Q: What does HSE06 give for H_i in the interfacial region of HfO₂ on Ge(001) (7.0 Å from interface 1 into the Ge, upper Ge(001)–HfO₂ interface, q = +1: bonded to 2 Ge, q = -1: bonded to 1 Ge) (remark: one site in one model; this method missed its lab check)?
A: The U_eff (q = 0) is -0.33 eV.

Q: What does RPBE//r2SCAN+rVV10 give for the removal of one surface atom as NbCl(g) on initially bare NbN(100), after replacing 5.2 N per nm² by 3 Cl each (0.78 nm² cell) (remark: not checked against measurements; a rebuilt layer, which a real surface needn't reach; an upper bound; the slab may be too thin)?
A: The removal energy at the easiest site found, with any ligands taken from the surface is 4.03 eV.

Q: What does rev-vdW-DF2 give for the reaction of adsorbed AlH(CH₃)₂ with adsorbed CuCl to form adsorbed AlH(CH₃)₂Cl and an adsorbed copper atom on Al/Cu-terminated θ-CuAl₂(101) (remark: further bonds break past the saddle)?
A: The length of the breaking Cu-Cl bond in the transition state is 3.10 Å, the Al-Cl bond length in the transition state (forming bond) is 2.95 Å, the magnitude of the TS imaginary frequency with the slab atoms held fixed is 45 cm-1, the net charge on the adsorbate at the saddle point (Bader partitioning) is -1.87 e and the zero-point energy correction to the forward activation energy is 0.00 eV.

Task: estimate the r2SCAN+rVV10 on rev-vdW-DF2 geometries result for an ordered monolayer of the phosphonic acid C12H24F3O3P (R-PO(OH)2 → RPO3H* + ½ H2, R = 12,12,12-trifluorododecyl) on adsorbate-free Ni(111) surface (remark: this kind of calculation missed its lab check).
Answer: packing density with the lowest energy per molecule among 3.21, 3.85 and 4.81 3.21 molecules/nm²

Q: What does PBEsol give for germanium atoms randomly occupying ruthenium lattice sites in Ru (ruthenium) in P6₃/mmc (defect-to-lattice-site ratio 6.2:100)?
A: The volumetric mass density is 12.4 g/cc and the volume change relative to the perfect crystal with the same number of lattice sites (uncertainty at least 0.5 percentage points) is 0.6 %.

Task: estimate the r2SCAN ΔSCF on r2SCAN+rVV10 geometries result for an O atom (in C5CrO5; bonded to C; accepting an H bond from O; one of 4 alike) of the adsorbed product of the step Cr(CO)6 → Cr(CO)5* + CO on (101) surface of α-cristobalite SiO₂ with a single-silanol density of 4.9 nm⁻² (θ = 0.61 nm⁻²) (remark: not checked against measurements; the product may have lower forms).
Answer: ΔBE(O 1s) vs. O bonded to C in Cr(CO)₆(g) -1.08 eV, initial-state contribution to the O 1s core-level shift relative to O bonded to C in gas-phase Cr(CO)₆ -0.38 eV and electronic relaxation part of the oxygen 1s XPS shift, referenced to O attached to C in Cr(CO)₆ vapour -0.70 eV

Q: What does rev-vdW-DF2 give for silicon ad-atom on a free-standing WSi₂N₄ sheet one layer thick (remark: not checked against measurements)?
A: The formation energy when neutral (from diamond-structure Si) is 3.83 eV.

Q: What does r²SCAN give for an In atom (bonded to 6 O; 2.72 Å from the defect) at interstitial H (charge +1; as a hydroxyl; nearest metals In at 2.5 Å, In at 2.6 Å, In at 2.7 Å, In at 2.8 Å and In at 3.0 Å) in amorphous In2O3 (remark: such values missed their lab check, which had only other elements; a learned potential made the glass)?
A: The QCC C_Q for In-115 is -173 MHz and the asymmetry ηQ of the quadrupole coupling tensor is 0.70.

Task: estimate the LAK on r2SCAN geometries result for an O atom (bonded to 1 In, 1 Ga and 1 Zn; 3.85 Å from the defect) at interstitial H (charge -1; as a hydroxyl; nearest metals Zn at 2.5 Å, In at 2.5 Å, Zn at 2.5 Å, In at 2.6 Å and Zn at 2.6 Å) in amorphous InGaZnO₄ cooled from the melt at 3 K/ps (remark: such values missed their lab check; a learned potential made the glass; it may ionize in a larger cell; metals trap two of the electrons, and in HSE06 such forms are almost never as stable as charge +1; includes a lasting rearrangement of the glass).
Answer: oxygen-17 quadrupolar coupling C_Q 4.99 MHz

Q: What does transition-state theory on r2SCAN+rVV10 give for one Si atom on free-standing pristine graphene (remark: not checked against measurements; bonds of the sheet break open; the atom probably desorbs more easily than it passes; assumes that the spin changes freely; rough, by a factor of ten or more; no tunnelling)?
A: The decadic logarithm of the rate coefficient in s⁻¹ for surmounting the through-sheet barrier from the landing site at 25 °C is -100.1, the log10 A in s⁻¹, penetration from the landing site, 25 °C is 11.3, the decadic logarithm of the rate coefficient in s⁻¹ for surmounting the through-sheet barrier from the landing site at 400 °C is -37.9 and the log10 A in s⁻¹, penetration from the landing site, 400 °C is 11.4.

Q: What does r²SCAN give for Ni2Al3 in P-3m1 (D513 structure, in shear on (0001) along [-12-10], other stresses relaxed) (remark: the indices depend on the axes' setting, which may be turned 180° about c from the usual one)?
A: The normal strain εn across the shear plane at γ = 1.4% is 0.0 %, the normal strain εn across the shear plane at γ = 3.5% is 0.0 %, the normal strain εn across the shear plane at γ = 7% is 0.0 %, the normal strain εn across the shear plane at γ = 10.5% is -0.1 %, the normal strain εn across the shear plane at γ = 14% is -0.2 % and the normal strain εn across the shear plane at γ = 17.5% is -0.4 %.

Task: estimate the LAK with a full core hole on r2SCAN geometries result for an O atom (neighbours Zn at 1.98 Å (which has 4 O), In at 2.10 Å (5 O), In at 2.26 Å (5 O), In at 2.28 Å (5 O)) in amorphous In-Ga-Zn oxide (In:Ga:Zn = 5:1:3) (defect-free, quenched sample 5, 1 eV broadening, energy scale calibrated to ZnO's measured peak) (remark: not checked against measurements; a learned potential made the glass).
Answer: oxygen K-edge photoabsorption cross section at peak 1 of 2 1.13 Mb and absolute height of the 2nd of 2 peaks in the oxygen K-edge absorption spectrum 0.66 Mb